| crystal | symmetry | functional | remark | magnetic moment per atom [Bohr magnetons per atom] |
|---|---|---|---|---|
| hexagonal TaScN2 | P6_3/mmc, hexagonal | GGA-PBE | - | 0.0 |
| Ta2Ru3Pd3 | Pmmm | r²SCAN | - | 0.0 |
| YPtSi2 | Immm | GGA-PBE | - | 0.0 |
| rhombohedral CdS2O6 | R-3, rhombohedral | r²SCAN | - | 0.0 |
| LiBaBi | P-62m | r²SCAN | - | 0.0 |
| cubic PdAs2 | Pa-3, cubic | r²SCAN | - | 0.0 |
| hexagonal SnErLi | P6_3mc, hexagonal | GGA-PBE | 4f moments left out | 0.0 |
| Th2Be2C | R-3m | r²SCAN | - | 0.0 |
| RbMn2Cd2P3 | R3m | r2SCAN+rVV10 | - | 0.0 |
| orthorhombic Cr2VB2C | Cmmm, orthorhombic | r²SCAN | the magnetic order is undecided | 0.0 |
| tetragonal MgF2 | I4/m, tetragonal | r²SCAN | - | 0.0 |
| tetragonal BiLaBa4Se4 | P4/nmm, tetragonal | GGA-PBE | - | 0.0 |
| tetragonal HClO | I-4, tetragonal | r2SCAN+D4 | - | 0.0 |
| monoclinic SnNa2S3 | P2_1, monoclinic | r²SCAN | - | 0.0 |
| tetragonal RuOF3 | P4_2/mnm, tetragonal | r2SCAN+rVV10 | - | 0.0 |
| cubic Au3Ca | Pm-3m, cubic | GGA-PBE | - | 0.0 |
| cubic VTiSr2O6 | Fm-3m, cubic | r²SCAN | - | 0.1 |
| tetragonal ZnNi2MgSb2 | I-42d, tetragonal | r²SCAN | - | 0.0 |
| tetragonal MgCa3 | P4/mmm, tetragonal | r²SCAN | - | 0.0 |
| PbS2O7 | C2 | r2SCANh | - | 0.0 |
| Cs3Mo2F9 | R3m | r2SCAN+U | - | 0.0 |
| hexagonal CrAuS2 | P6_3/mmc, hexagonal | r²SCAN | - | 0.0 |
| monoclinic CrFeBi2O6 | Pc, monoclinic | r2SCAN+U | - | 0.0 |
| tetragonal Zr2SbN2 | I4/mmm, tetragonal | r2SCAN+rVV10 | - | 0.0 |
| orthorhombic InCa2RbBr6 | Amm2, orthorhombic | r2SCAN+rVV10 | - | 0.0 |
| LuHfFe3Ga | P-3m1 | r²SCAN | - | 0.0 |
| cubic SnAuLa | F-43m, cubic | r²SCAN | - | 0.0 |
| trigonal Hg2BePt6 | P-3m1, trigonal | r²SCAN | - | 0.0 |
| rhombohedral BaLi4Te3 | R-3m, rhombohedral | GGA-PBE | - | 0.0 |
| ThMn2Zn2 | I4/mmm | r²SCAN | - | 0.0 |
| Na2Ir3PdB4 | C2 | r²SCAN | - | 0.0 |
| monoclinic V2Si2O7 | C2/m, monoclinic | GGA-PBE | - | 0.4 |